Simulation summary

4H-CSi, point defect Ga_{C}, 4H polytype, hexagonal (h) C site, charge -1, no free-carrier scattering, 1e20 defects/cm³, averaged over directions
functional: r2SCAN + T-matrix and Boltzmann transport
remark: this method missed its lab check on dopants that give free carriers; the defect's scattering is probably a little low
κ_lat at 300 K with boundary scattering (L = 20 nm): 23.8 W/(m K)
κ_lat at 300 K with boundary scattering (L = 100 nm): 48.8 W/(m K)
κ_lat at 300 K with boundary scattering (L = 1000 nm): 83.3 W/(m K)

C (Fd-3m), point defect Cd_{C}, charge +1, 3 unpaired electrons, no free-carrier scattering
functional: PBEsol (partly with r2SCAN force constants) + T-matrix and Boltzmann transport
remark: the same calculation in r2SCAN missed its lab check on dopants that give free carriers; leaves out scattering by the defect's spin or reorientation; rough, as it's largely extrapolated to long waves; from a small supercell, whose images affect the defect strongly
kL (300 K, defect conc. 1e21 cm⁻³): 113 W/(m K)

wurtzite GaN, point defect La_{Ga}, neutral, averaged over directions
functional: PBEsol (partly with r2SCAN force constants) + T-matrix and Boltzmann transport
remark: the same calculation in r2SCAN missed its lab check; from a small supercell, whose images affect the defect strongly
kL (300 K, defect conc. 1e17 cm⁻³): 223 W/(m K)
lattice thermal conductivity at 300 K for a defect concentration of 1 × 10¹⁸ cm⁻³: 213 W/(m K)
κ_lat(300 K) at a defect concentration of 1×10¹⁹ cm⁻³: 172 W/(m K)
phononic thermal conductivity at 300 K with 1 × 10²⁰ defects per cubic centimeter: 87.5 W/(m K)
kL (300 K, defect conc. 1e21 cm⁻³): 27.0 W/(m K)

cubic In2O3, point defect Li_{In}, C2-symmetric In site, charge -2, no free-carrier scattering, 1e20 defects/cm³
functional: HSE06 (partly with r2SCAN force constants) + T-matrix and Boltzmann transport
remark: the same calculation in r2SCAN missed its lab check on dopants that give free carriers; the change in the bonds probably reaches beyond the atoms calculated; rough, as an atom is too loosely held to be harmonic
lattice thermal conductivity at 300 K with defect scattering from the mass difference only: 12.2 W/(m K)

bromellite (BeO), point defect N_{O}, neutral, 1 unpaired electron, averaged over directions
functional: PBEsol (partly with r2SCAN force constants) + T-matrix and Boltzmann transport
remark: the same calculation in r2SCAN missed its lab check; leaves out scattering by the defect's spin or reorientation
kL (300 K, defect conc. 1e17 cm⁻³): 370 W/(m K)
lattice thermal conductivity at 300 K for a defect concentration of 1 × 10¹⁸ cm⁻³: 364 W/(m K)
κ_lat(300 K) at a defect concentration of 1×10¹⁹ cm⁻³: 322 W/(m K)
phononic thermal conductivity at 300 K with 1 × 10²⁰ defects per cubic centimeter: 190 W/(m K)
kL (300 K, defect conc. 1e21 cm⁻³): 59.0 W/(m K)

diamond-cubic Ge, point defect Zr_{Ge}, neutral, Zr relaxed off the site
functional: HSE06 (partly with r2SCAN force constants) + T-matrix and Boltzmann transport
remark: the same calculation in r2SCAN missed its lab check; from a small supercell, whose images affect the defect strongly
kL (300 K, defect conc. 1e17 cm⁻³): 66.3 W/(m K)
lattice thermal conductivity at 300 K for a defect concentration of 1 × 10¹⁸ cm⁻³: 64.7 W/(m K)
κ_lat(300 K) at a defect concentration of 1×10¹⁹ cm⁻³: 55.0 W/(m K)
phononic thermal conductivity at 300 K with 1 × 10²⁰ defects per cubic centimeter: 30.9 W/(m K)
kL (300 K, defect conc. 1e21 cm⁻³): 10.9 W/(m K)

cassiterite (O2Sn), point defect F_{O}, charge +1, no free-carrier scattering, 1e20 defects/cm³, averaged over directions
functional: r2SCAN + T-matrix and Boltzmann transport
remark: this method missed its lab check on dopants that give free carriers
lattice thermal conductivity at 300 K with defect scattering from the mass difference only: 47.0 W/(m K)

periclase (MgO), point defect Hf_{Mg}, charge +2, no free-carrier scattering, 1e20 defects/cm³
functional: PBEsol (partly with r2SCAN force constants) + T-matrix and Boltzmann transport
remark: the same calculation in r2SCAN missed its lab check on dopants that give free carriers
lattice thermal conductivity at 300 K with defect scattering from the mass difference only: 42.3 W/(m K)

zincblende BP (F-43m), point defect In_{B}, neutral
functional: r2SCAN + T-matrix and Boltzmann transport
remark: this method missed its lab check; rough, as it's largely extrapolated to long waves
kL (300 K, defect conc. 1e21 cm⁻³): 38.0 W/(m K)

BN (F-43m), point defect O_{N}, charge +1, no free-carrier scattering
functional: HSE06 (partly with r2SCAN force constants) + T-matrix and Boltzmann transport
remark: the same calculation in r2SCAN missed its lab check on dopants that give free carriers; the defect's scattering is probably a little low
kL (300 K, defect conc. 1e17 cm⁻³): 905 W/(m K)
lattice thermal conductivity at 300 K for a defect concentration of 1 × 10¹⁸ cm⁻³: 902 W/(m K)
κ_lat(300 K) at a defect concentration of 1×10¹⁹ cm⁻³: 878 W/(m K)
phononic thermal conductivity at 300 K with 1 × 10²⁰ defects per cubic centimeter: 729 W/(m K)
kL (300 K, defect conc. 1e21 cm⁻³): 431 W/(m K)

wurtzite AlN, vanadium substituting for Al, neutral, 2 unpaired electrons, 1e20 defects/cm³
functional: PBEsol (partly with r2SCAN force constants) + T-matrix and Boltzmann transport
remark: the same calculation in r2SCAN missed its lab check; leaves out scattering by the defect's spin or reorientation
lattice thermal conductivity perpendicular to the c axis at 300 K: 173 W/(m K)
c-axis lattice thermal conductivity κL at 300 K: 162 W/(m K)

alpha-Al2O3 (R-3c), P on Al's site, charge +2, no free-carrier scattering, 1e20 defects/cm³, averaged over directions
functional: HSE06 (partly with r2SCAN force constants) + T-matrix and Boltzmann transport
remark: the same calculation in r2SCAN missed its lab check on dopants that give free carriers
lattice thermal conductivity at 300 K with defect scattering from the mass difference only: 37.2 W/(m K)

beta-N4Si3, point defect Mg_{Si}, neutral, 2 unpaired electrons, 1e20 defects/cm³
functional: HSE06 (partly with r2SCAN force constants) + T-matrix and Boltzmann transport
remark: the same calculation in r2SCAN missed its lab check; leaves out scattering by the defect's spin or reorientation; this method makes the pure crystal's conductivity far too high; the force constants are rough
lattice thermal conductivity perpendicular to the c axis at 300 K: 57.5 W/(m K)
c-axis lattice thermal conductivity κL at 300 K: 101 W/(m K)

diamond cubic Si (Fd-3m), As on Si's site, charge +1, no free-carrier scattering, 1e20 defects/cm³
functional: r2SCAN + T-matrix and Boltzmann transport
remark: this method missed its lab check on dopants that give free carriers
lattice thermal conductivity at 300 K with defect scattering from the mass difference only: 102 W/(m K)
phonon thermal conductivity at 300 K with defect-induced force-constant changes but no mass difference: 158 W/(m K)

beta-Ga2O3, point defect C_{O}, threefold (two tetrahedral Ga neighbors) O site, charge +4, C relaxed off the site, like an interstitial beside a vacancy, no free-carrier scattering, 1e20 defects/cm³, averaged over directions
functional: HSE06 (partly with r2SCAN force constants) + T-matrix and Boltzmann transport
remark: the same calculation in r2SCAN missed its lab check on dopants that give free carriers; the defect's scattering is probably a little low; rough, as an atom is too loosely held to be harmonic
κ_lat at 300 K with boundary scattering (L = 20 nm): 3.85 W/(m K)
κ_lat at 300 K with boundary scattering (L = 100 nm): 5.11 W/(m K)
κ_lat at 300 K with boundary scattering (L = 1000 nm): 6.47 W/(m K)

zinc-blende GaSb (F-43m), Ge on Ga's site, charge +1, no free-carrier scattering, 1e20 defects/cm³
functional: r2SCAN + T-matrix and Boltzmann transport
remark: this method missed its lab check on dopants that give free carriers; the change in the bonds probably reaches beyond the atoms calculated
lattice thermal conductivity at 300 K with defect scattering from the mass difference only: 36.2 W/(m K)